Computed values

PBEsol ΔSCF on r2SCAN+rVV10 geometries gives a Cl atom (bonded to Ta, and to Ge of the surface) of intact adsorbed TaCl5 on Ge(100)-p(2×2) (clean, buckled dimers) (surface coverage 0.78 nm⁻²) (remark: its lab check passed, but had no case like this) a Cl 2p3/2 binding energy (referenced to the vacuum level of the adsorbate-free surface, calibrated to one measured line) of 203.62 eV.
rev-vdW-DF2 gives the band of the O-H stretch of hydrogen-bonded OH bonded to Hf and Si (one mode per cell) at the reacting site before the step O-HfCl3* + H2O2 → O-HfCl2(OOH)* + HCl (earlier: HfCl4 binds at O-H and loses Cl as HCl) on α-cristobalite SiO2(101) with 4.9 single silanols per nm² (1.6 nm² cell) (remark: such values missed their lab check in r2SCAN+rVV10) a harmonic frequency ω of 3392 1/cm.
r2SCAN molecular dynamics predicts that the recoil ejection of F from the surface of fluorinated anatase TiO2(001), with 4.7 terminal F per nm² (single recoil event of 7.188 eV, outermost F knocked outward at 0° to the surface normal, 1 F-Ti bond to the substrate, 1.28 nm² supercell at 0 K) has a maximum restoring force on the F atom of 3.80 eV/Å, a height of the F atom above its initial position when the force peaks of 0.62 Å, a polar angle of the outgoing velocity as the F comes free of 28 degrees, an E∥ of F as it clears the surface of 0.27 eV, a kinetic energy Ek of the slab as the fluorine atom comes free of the surface of 0.48 eV and a maximum atomic displacement in the slab as the F atom clears the surface of 0.39 Å.
HSE06 predicts that vacant As site near the boundary between HfO2 and GaAs(110) (GaAs side of interface 1 (upper (110) face, against HfO2), 3.1 Å deep, coordinated by 4 Ga) (remark: one site in one model; a metastable level; the defect moves or rebonds away from this site; not converged with the cell's size; this method missed its lab check; includes rebonding) has an ε_vert(-2→-3) − E_VBM(GaAs) of 1.82 eV, a Franck-Condon relaxation energy in charge state -3 after the vertical transition from -2 of 0.95 eV, an ε_vert(-3→-2) − E_VBM(GaAs) of 0.40 eV, a Franck-Condon relaxation energy in charge state -2 after the vertical transition from -3 of 0.47 eV and a ΔQ (-2/-3) of 23.3 amu^½ Å.